r²SCAN+rVV10 gives a surface O atom (bonded to 2 Al, and to Al of the adsorbate; level with the adsorbate-free surface's top heavy atom) beside the adsorbed product of the step O-H* + AlMe2Cl → O-AlMeCl* + CH4 on hydroxylated α-Al2O3(0001), with 15.3 bridging OH per nm² (coverage 0.73 per nm²) (remark: the product may have lower forms) a shortest O-Al bond distance of 1.79 Å, a d_max(O–Al) of 1.88 Å and a r(O_surf–Al_ads) of 1.74 Å.